Simulation summary

crystal  space group  system  functional  remark  result
interstitial H in amorphous In-Mg oxide (In:Mg = 5:1)  -  Fermi level at the conduction band minimum, against ½H2  HSE06 (relaxed in HSE06)  a learned potential made the glass; not checked against measurements; some of its traps are shallow in r2SCAN, and may ionise in a larger cell  formation energy standard deviation among defect sites, charge -1 0.37 eV
monoclinic HfO2(-111), initially bare, with 10.7 HCl per nm² added  -  recoil ejection of HCl from the surface, non-covalently held HCl, kicked as one body along the outward surface normal, Cl depth 2.95 Å from the topmost atom, 1.31 nm² cell, 0 K  r²SCAN+rVV10 on r²SCAN geometries  not checked against measurements  single-point removal energy of neutral HCl with no geometry optimization 0.57 eV
hydroxylated α-Al2O3(0001), with 15.3 bridging OH per nm²  -  reaction O-H* + O-Zn(OH)* → (O)2Zn* + H2O (condensation; following O-H* + ZnMe2 → O-ZnMe* + CH4 and then O-ZnMe* + H2O → O-Zn(OH)* + CH4; the grafted Zn is bonded to one O and two OH of the surface), 1.37 nm² cell  HSE06-D3(BJ)//r²SCAN+rVV10  not checked against measurements  ΔE_rxn (to separated products) 2.29 eV; reaction energy to separated products at the most favourable site found 1.01 eV; reaction energy excluding product desorption 1.01 eV; ΔE_des (gaseous product) 1.28 eV
reaction Ir(hfac)(CO)2* → Ir(hfac)(CO)* + CO* on Ir(211) precovered with 7.7 NH per nm²  -  1.82 nm² cell, hfac: hexafluoroacetylacetonate  harmonic transition-state theory on rev-vdW-DF2  this method missed its lab check on clean surfaces' barriers; may be too fast, as any rise to the separated fragments isn't counted  log10(reaction probability per collision from the gas) at 300 °C, site blocking by the layer ignored 0.0
excess oxygen atom in a-Ti35Si22N43  -  single periodic cell, energetically preferred site, surrounded by Si at 1.67 Å, Si at 1.70 Å, Ti at 2.27 Å, static energies without ZPE  PBEsol on rescaled r²SCAN geometries  not checked against measurements; a site's energy may be too low, if the glass itself settled; a cell of the glass isn't fully settled; a most stable site has a host atom moved to another place, and a lower one may have been missed; a learned potential made the glass  lowest site solution energy per atom referenced to gaseous O2 in its triplet state -4.85 eV
alpha-GaN  -  Ge_Ga–V_N, +1 charge state, S = 1/2, near-C3v symmetry  DFT-HSE06  -  N↑ − N↓ summed over all Ga atoms 0.32 electrons; N↑ − N↓ summed over all Ge atoms 0.30 electrons; N↑ − N↓ summed over all N atoms 0.37 electrons
amorphous In-Ga-Zn oxide (In:Ga:Zn = 1:1:4)  -  O atom (bonded to 1 In and 3 Zn; 3.90 Å from the defect) at an O vacancy with one H 3.6 Å away (charge -1; as H on metal; the missing O was bonded to 2 In and 2 Zn; the metals nearest to the vacant site are In at 1.8 Å, In at 2.1 Å, Zn at 2.3 Å, Zn at 2.4 Å and In at 3.5 Å)  HSE06 on r²SCAN geometries  such values missed their lab check; a learned potential made the glass; it may ionize in a larger cell; metals trap two of the electrons, and in HSE06 such forms are almost never as stable as charge +1  ¹⁷O quadrupolar coupling constant C_Q 2.25 MHz
near-interfacial V_O defect with one N atom added, a-SiO2 on a-InGaZnO4  -  within non-crystalline InGaZnO4, 2.2 Å from interface no. 2  HISS  one site in one model; the passivant doesn't stay bonded at the defect; includes a wider rearrangement of the stack; an unsure charge correction; the same calculation in HSE06 missed its lab check  +5/+4 trap level above the valence band edge of amorphous InGaZnO4 2.06 eV; +4/0 trap level above the valence band edge of amorphous InGaZnO4 2.38 eV
cubic Y2O3  -  Ca_Y–N_O, charge +2, spin 1, on the Y site with 6 O at a mean 2.28 Å, about C1 symmetry, nucleus: N with 1 O at 1.26 Å, 1 Ca at 2.45 Å and 2 Y at 2.67 to 2.70 Å, part of the defect and with the most spin  PBEsol on HSE06 geometries  -  ¹⁴N isotropic hyperfine coupling constant 11.4 MHz; dipolar hyperfine coupling T of ¹⁴N (A∥ = A_iso + 2T) -16.4 MHz; ¹⁴N NQCC 2.19 MHz; Voronoi atomic spin population ρ 1.224 electrons
gaseous Ni(CH3NC(CH3)NCH2)(Me-amd)  -  Me-amd: N,N'-dimethylacetamidinate  ωB97M-V//ωB97X-D3(BJ)  spin-contaminated  energy of the quartet relative to the doublet 36.3 kJ/mol
a-In–Ga–Zn–O with cation ratio In:Ga:Zn = 5:1:6  -  Zn atom (bonded to 4 O; 3.30 Å from the defect) at interstitial H (charge -1; as H on metal; nearest metals Zn at 1.6 Å, In at 2.6 Å, Zn at 2.7 Å, Ga at 3.1 Å and Zn at 3.1 Å)  DFT-r2SCAN  not checked against measurements; a learned potential made the glass; usually not the lowest form at this charge; includes a lasting rearrangement of the glass; without the cell's charged background, about 0.2 eV higher per unit of positive charge; with the core hole its sign may differ  Zn 1s binding energy shift without final-state effects, relative to the Zn average in the defect-free film -0.28 eV; defect-induced initial-state shift in the Zn 1s binding energy of the same atom 0.21 eV
transition state in the aqueous oxidation of the Ge-Ge bond of GeH2(GeH3)-GeH3 (a cluster model of germanium) by Br2  -  3 further explicit waters, etchant at 1 mol/L, one-step oxidation; at this point: 2 Ge-Br bonds form, Ge-Ge breaks and Br-Br breaks  ωB97M-V/SMD//B3LYP-D4  -  Wiberg index of the scissile Ge–Ge bond to the leaving group 0.58; q_IAO(central Ge) 0.19 e; IAO partial charge of the leaving germanium atom 0.39 e; Wiberg bond order of the Ge–Br bond being formed 0.34
product complex of the gas-phase protolysis Sc(Me-amd)Cp2 + HCl → ScCp2Cl + HMe-amd  -  singlet; HMe-amd: N,N'-dimethylacetamidine, Me-amd: N,N'-dimethylacetamidinate  ωB97X-D3(BJ)  -  d(Sc–N) for the bond broken by the reaction 2.31 angstrom; Sc-N Mayer bond order (bond broken by the reaction) 0.41; d(H–Cl) for the bond broken by the reaction 2.10 angstrom; H-Cl Mayer bond order (bond broken by the reaction) 0.17; Sc-Cl bond distance (bond that forms during the reaction) 2.47 angstrom; MBO of the Sc–Cl bond that forms in the reaction 0.83
amorphous In-Zn oxide (In:Zn = 1:1)  -  10 non-hydroxyl O atoms (those within 4 Å of the defect) at interstitial H (charge +1; as a hydroxyl; nearest metals In at 2.6 Å, In at 2.6 Å, In at 2.8 Å, Zn at 2.9 Å and Zn at 3.1 Å)  DFT-r2SCAN  not checked against measurements; a learned potential made the glass; without the cell's charged background, about 0.2 eV higher per unit of positive charge  average initial-state O 1s BE shift vs. the same atoms in the defect-free cell 0.08 eV
HfZrO4  Pc  Cr_Hf, polar orthorhombic phase, Hf and Zr in alternate (001) planes, charge 0, spin 1, about C1 symmetry, nucleus: Hf with 7 O at 2.03 to 2.40 Å, 3.48 Å from the atom with the most spin  DFT-HSE06  hardly checked against measurements for such a metal; the isotropic part lacks core polarization  ¹⁷⁷Hf principal hyperfine coupling constant (smallest in magnitude) 1.33 MHz; ¹⁷⁷Hf A-tensor eigenvalue of intermediate magnitude 1.50 MHz; ¹⁷⁷Hf principal hyperfine coupling constant (largest in magnitude) 1.87 MHz
surface reaction cyclo[CCCH2CHCCHCHCH](ads) → cyclo[CCCHCHCCHCHCH](ads) + H(ads) on Rh(100)  -  -  optB88-vdW//rev-vdW-DF2  the same calculation in rev-vdW-DF2 missed its lab check  forward barrier E_a,fwd, referenced to the adsorbed reactant 1.10 eV
cubic BAs  F-43m  Re_B  DD-RSH-CAM  -  only stable charge state 0.00 e
scission of the Hf–O linkage in Hf(OH)3–OZr(OH)3 (cluster representing doped or mixed HfO2) by the HF2⁻ anion in water  -  3 additional explicit H₂O, etchant at 1 mol L⁻¹, path starting with binding of the new group at the metal center  ωB97M-V/C-PCM//B3LYP-D4  this method missed its lab check; includes the metal's uptake of water; the metal may hold too few waters; forms with a further bridge, which can be much lower, were left out  Gibbs free energy of the first transition state (Hf-F bond formation and H transfer) relative to the separated reactants at 25 °C -107.3 kJ/mol; Gibbs free energy of the first intermediate (bond intact, new non-water ligand on the metal) relative to the separated reactants at 25 °C -181.9 kJ/mol; Gibbs free energy of TS2 (Hf–F bond formation) relative to the separated reactants at 25 °C -159.7 kJ/mol; Gibbs energy of the 2nd intermediate with respect to the infinitely separated reactants at 25 °C (bond retained, new group other than water coordinated to the metal) -226.6 kJ/mol; free energy of the third transition state (Hf-O bond breaking) with respect to the isolated reactants at 25 °C -176.0 kJ/mol
(01-12) surface of α-AlF3 at its pentacoordinate site  -  reaction Al(OiPr)2* + F* → Al vacancy + AlF(OiPr)2(g) at a top Al atom (originally bonded to 5 F), A = 1.92 nm² per surface cell  rev-vdW-DF2//r²SCAN+rVV10  not checked against measurements; a state may be metastable  desorption energy of the etching product 4.80 eV
(100) face of silicon, 2×1 reconstructed and covered with one hydrogen per dimer atom, after gaining 5.1 HCl units per square nanometer  -  recoil ejection of H from the surface, individual trajectory of hydrogen recoiling perpendicularly outward from 1.55 Å below the slab's highest atom, initial kinetic energy 4.123 eV, 1 H–Si bond to the surface, 0 K, 1.18 nm² cell  r²SCAN molecular dynamics  -  peak retarding force on the recoiling hydrogen atom 2.81 eV/Å; outward normal displacement of H at peak force 0.89 angstrom; polar angle of the outgoing velocity as the H comes free 69 °; in-plane kinetic energy of H on leaving the surface 0.16 eV; instantaneous kinetic energy of the substrate atoms as the H breaks clear 0.08 eV; displacement of the most displaced slab atom as the hydrogen atom clears the surface 0.47 angstrom
gas-phase dissociation Co2(CO)8⁻ → Co(CO)4⁻ + Co(CO)4  -  -  ωB97M-V//ωB97X-D3(BJ)  not checked against measurements; the double hybrid and the other functionals disagree; spin-contaminated  ΔE_diss(0 K) 0.32 eV
Ge(001) with an overlayer of GeO2  -  O atom (bonded to 1 H at 1.01 Å and 2 Ge at 1.89 to 1.98 Å; bonded to the added H; 0.6 Å into the amorphous GeO2 from the interface) at interstitial H (charge +1; 1.0 Å into the amorphous GeO2 from the interface) in a stack  HSE06 ΔSCF  atoms' shifts narrowly missed their lab check; one small model of the interface  O 1s chemical shift relative to the same atom in the absence of the defect 2.35 eV
clean (0001) surface of Co  -  reaction W(CO)5* → W(CO)4* + CO* (further dissociation; following W(CO)6 → W(CO)5* + CO*; the grafted W is bonded to three Co of the surface), lateral cell area of 0.84 nm²  r²SCAN+rVV10  the saddle may be that of another motion  net Bader charge of the reacting Co atom at the saddle point -0.02 e; net Bader charge of the reacting W atom at the saddle point 1.40 e; net Bader charge of the reacting C atom at the saddle point 0.64 e
β-Ga2O3  C2/m  Fe on Ga's site next to Ge on Ga's site, charge 0, spin 2, on the Ga site with 4 O at a mean 1.84 Å and the Ga site with 6 O at a mean 2.00 Å, about C1 symmetry, nucleus: O with 2 Ga at 1.81 Å and 1 Fe at 2.00 Å, 2.0 Å from the atom with the most spin  DD-PBE0 on HSE06 geometries  -  isotropic part of the ¹⁷O hyperfine tensor -13.2 MHz; ¹⁷O anisotropic hfi parameter (A∥ − a)/2 -1.17 MHz; electric quadrupole interaction constant eQV_zz/h of O-17 5.85 MHz; Voronoi atomic spin population ρ 0.059 electrons
α-cristobalite SiO2(101) with 4.9 single silanols per nm²  -  band of the O-H stretch of OH bonded to Si (one mode per cell) at the reacting site after the step O-H* + Hf(OiPr)4 → O-Hf(OiPr)3* + iPrOH, 1.6 nm² cell  rev-vdW-DF2  such values missed their lab check in r2SCAN+rVV10; the product may have lower forms  vibrational frequency in the harmonic approximation 3672 cm-1
TiC  Fm-3m  O_i, kick-out configuration with O on the C site, in equilibrium with 1 bar H2O and 1 bar H2, provided no compound precipitates  DFT-r2SCAN  not checked against measurements  log₁₀ c_eq (dissolved O atoms per host atom, T = 100 °C) -16.9; log₁₀ c_eq (dissolved O atoms per host atom, T = 400 °C) -10.0; log₁₀ c_eq (dissolved O atoms per host atom, T = 800 °C) -6.7
reaction Co(iPr-amd)2* → Co(CH3CH(CH2)NC(CH3)NCH(CH3)CH3)(iPr-amd)* + H* on Co/Si-terminated CoSi(100) precovered with 10.2 H per nm²  -  1.56 nm² cell, iPr-amd: N,N'-diisopropylacetamidinate  harmonic transition-state theory on optB88-vdW//rev-vdW-DF2  the same calculation in rev-vdW-DF2 missed its lab check on clean surfaces' barriers; may be too fast, as any rise to the separated fragments isn't counted  log10(reaction probability per collision from the gas) at 300 °C, site blocking by the layer ignored 0.0
a-In–Ga–Zn–O with cation ratio In:Ga:Zn = 3:2:1  -  O atom (neighbours Ga at 1.82 Å (which has 4 O), In at 2.09 Å (6 O), In at 2.14 Å (6 O)), quenched, defect-free, sample ID 4  LAK ΔSCF on r²SCAN geometries  not checked against measurements; a learned potential made the glass  O 1s BE shift vs. mean O BE of the defect-free film -0.54 eV
wurtzite BeO  P63mc  Pd migration by the interstitial mechanism, path: the lowest for long-range travel within one plane, charge 0  DFT-HSE06  not checked against measurements  lowest eigenvalue of the saddle-point elastic dipole tensor relative to the orientation-averaged ground state (positive for lattice expansion) -3.2 eV; middle principal value of the elastic dipole difference between the transition state and the orientational average of the ground state, positive for expansion 3.2 eV; highest principal value of the activation elastic dipole tensor (saddle point minus orientation-averaged ground state, positive for expansion) 6.5 eV
amorphous InGaZnO4 of low density (5.24 g/cm³)  -  O atom (neighbours Zn at 1.99 Å (which has 4 O), Zn at 2.09 Å (4 O), In at 2.16 Å (5 O), In at 2.26 Å (5 O)), defect-free, quenched sample 1, 1 eV broadening, energy scale calibrated to ZnO's measured peak  r²SCAN with half a core hole  not checked against measurements; a learned potential made the glass  O K-edge XANES peak height (absolute cross section, peak 1 of 3) 1.28 Mb; cross section at the 2nd of 3 maxima in the O K-edge NEXAFS 0.56 Mb; O K-edge XANES peak cross-section (peak 3 of 3) 0.50 Mb
atomic B on the Ni-terminated δ-Ni2Si(100) surface  -  axis convention b < a < c, θ(B) = 1.9 nm⁻², most favourable site  RPBE on rescaled rev-vdW-DF2 geometries  the same calculation in rev-vdW-DF2 missed its lab check on pure metals; the clean slab may be magnetic  E_ad of B with μ_B = E(BH3) − (3/2) E(H2) (gas-phase molecules, negative if exothermic) -0.22 eV
GaAl3P4  P-43m  Pt on Al's site, an ordered alloy  DFT-r2SCAN  -  nearest-neighbor Pt-P distance (charge state +2) 2.32 angstrom; Pt off-site displacement, q = +2 0.03 angstrom; nearest-neighbor Pt-P distance (charge state -2) 2.35 angstrom; Pt off-site displacement, q = -2 0.01 angstrom